First-principles data

[r2SCAN+U] NiScGaO4 (Imma), for T = 600 K: lattice thermal conductivity κ_L = 13 W/(m·K), κ_lat without phonon-isotope scattering = 13 W/(m·K), κ_L at 100 nm grain size = 7.1 W/(m·K), lattice thermal diffusivity (D_lat) = 3.6 mm²/s, constant-volume heat capacity = 3.55 MJ/(m³ K), C_v-weighted anharmonic phonon linewidth as % of frequency = 2.7
[r2SCAN+U] MnSn(PO4)2 (P21/m), at 600 K: lattice thermal conductivity κ_L in the a direction = 2.7 W/(m·K), κ_L along b = 2.9 W/(m·K), lattice thermal conductivity along [001] = 2.3 W/(m·K)
[r2SCAN meta-GGA] BaTiOF4 (Pbcm), for T = 300 K: lattice thermal conductivity κ_L = 1.7 W/(m·K), κ_lat without phonon-isotope scattering = 1.8 W/(m·K), κ_L at 100 nm grain size = 1.6 W/(m·K), lattice thermal diffusivity (D_lat) = 0.71 mm²/s, constant-volume heat capacity = 2.46 MJ/(m³ K), C_v-weighted anharmonic phonon linewidth as % of frequency = 4.6
[r2SCAN+rVV10] Sr3Te2Se (Immm), for T = 300 K: lattice thermal conductivity κ_L in the a direction = 6.0 W/(m·K), κ_L along b = 6.8 W/(m·K), lattice thermal conductivity along [001] = 5.7 W/(m·K)
[r2SCAN+rVV10] BaCa5Te6 (C2/m), for T = 600 K: lattice thermal conductivity κ_L = 2.1 W/(m·K), κ_lat without phonon-isotope scattering = 2.1 W/(m·K), κ_L at 100 nm grain size = 1.5 W/(m·K), lattice thermal diffusivity (D_lat) = 1.7 mm²/s, constant-volume heat capacity = 1.22 MJ/(m³ K), C_v-weighted anharmonic phonon linewidth as % of frequency = 4.1
[r2SCAN meta-GGA] SrCuSbOSe2 (P21/m), for T = 300 K: lattice thermal conductivity κ_L = 1.0 W/(m·K), κ_lat without phonon-isotope scattering = 1.0 W/(m·K), κ_L at 100 nm grain size = 0.85 W/(m·K), lattice thermal diffusivity (D_lat) = 0.56 mm²/s, constant-volume heat capacity = 1.82 MJ/(m³ K), C_v-weighted anharmonic phonon linewidth as % of frequency = 7.1
[r2SCAN meta-GGA] SrZrSi3O9 (P-6c2), for T = 600 K: lattice thermal conductivity κ_L = 1.9 W/(m·K), κ_lat without phonon-isotope scattering = 1.9 W/(m·K), κ_L at 100 nm grain size = 1.7 W/(m·K), lattice thermal diffusivity (D_lat) = 0.73 mm²/s, constant-volume heat capacity = 2.63 MJ/(m³ K), C_v-weighted anharmonic phonon linewidth as % of frequency = 3.8
[r2SCAN meta-GGA] AuSiP (R3m), at 600 K: lattice thermal conductivity κ_L = 9.7 W/(m·K), κ_lat without phonon-isotope scattering = 9.7 W/(m·K), κ_L at 100 nm grain size = 7.2 W/(m·K), lattice thermal diffusivity (D_lat) = 5.0 mm²/s, constant-volume heat capacity = 1.95 MJ/(m³ K), C_v-weighted anharmonic phonon linewidth as % of frequency = 5.7
[r2SCAN meta-GGA] CaPdPt2O6 (Cmmm), for T = 600 K: lattice thermal conductivity κ_L = 19 W/(m·K), κ_lat without phonon-isotope scattering = 20 W/(m·K), κ_L at 100 nm grain size = 11 W/(m·K), lattice thermal diffusivity (D_lat) = 6.1 mm²/s, constant-volume heat capacity = 3.21 MJ/(m³ K), C_v-weighted anharmonic phonon linewidth as % of frequency = 1.2
[r2SCAN+U+rVV10] vanadium(III) bromide (VBr3) (P-1), for T = 600 K: lattice thermal conductivity κ_L = 1.1 W/(m·K), κ_lat without phonon-isotope scattering = 1.1 W/(m·K), κ_L at 100 nm grain size = 0.95 W/(m·K), lattice thermal diffusivity (D_lat) = 0.72 mm²/s, constant-volume heat capacity = 1.49 MJ/(m³ K), C_v-weighted anharmonic phonon linewidth as % of frequency = 5.1
[r2SCAN+U] MnOF (P41212), for T = 600 K: lattice thermal conductivity κ_L in the a direction = 4.9 W/(m·K), κ_L along b = 4.9 W/(m·K), lattice thermal conductivity along [001] = 6.7 W/(m·K)
[r2SCAN meta-GGA] Co23B6 (Fm-3m), for T = 600 K (remark: metallic, and in good metals electrons carry most of the heat; by PBEsol, their part is 29 W/(m K) at 300 K; the lattice part leaves out scattering by electrons, so may be too high): lattice thermal conductivity κ_L = 3.2 W/(m·K), κ_lat without phonon-isotope scattering = 3.2 W/(m·K), κ_L at 100 nm grain size = 2.7 W/(m·K), lattice thermal diffusivity (D_lat) = 0.77 mm²/s, constant-volume heat capacity = 4.12 MJ/(m³ K), C_v-weighted anharmonic phonon linewidth as % of frequency = 2.2